Computed values

Within hybrid DFT (HSE06), near-interface W_Ga in an a-HfO2/a-InGa3Zn2O8 stack (a-InGa3Zn2O8 side, 0.9 Å from interface 2, site with 4 O nearest neighbors) (remark: one site in one model; one charge is only metastable; the glass itself may hold the carrier) is found to have a +1/0 trap level above the valence band edge of amorphous InGa3Zn2O8 of 3.27 eV, a separation between the amorphous InGa3Zn2O8 conduction-band edge and the +1/0 trap level, EC − Et of -0.41 eV, a +1/0 trap level above the valence band edge of amorphous HfO2 of 3.18 eV and a separation between the amorphous HfO2 conduction-band edge and the +1/0 trap level, EC − Et of 2.38 eV.
Within hybrid DFT (HSE06), O_i point defect near the interface of a-Al2O3 on a-InGa3Zn2O8 (depth of 6.9 Å in amorphous InGa3Zn2O8 from interface 2, 2 O neighbor(s) in charge state +2, 1 Ga and 2 In neighbor(s) in charge state -2) (remark: one site in one model; this method missed its lab check) is found to have a +2/+1 trap level above the valence band edge of amorphous InGa3Zn2O8 of 1.20 eV, a separation between the amorphous InGa3Zn2O8 conduction-band edge and the +2/+1 trap level, EC − Et of 1.66 eV, a +2/+1 trap level above the valence band edge of amorphous Al2O3 of 0.78 eV, a separation between the amorphous Al2O3 conduction-band edge and the +2/+1 trap level, EC − Et of 4.65 eV, a +1/0 trap level above the valence band edge of amorphous InGa3Zn2O8 of 1.56 eV and a separation between the amorphous InGa3Zn2O8 conduction-band edge and the +1/0 trap level, EC − Et of 1.30 eV.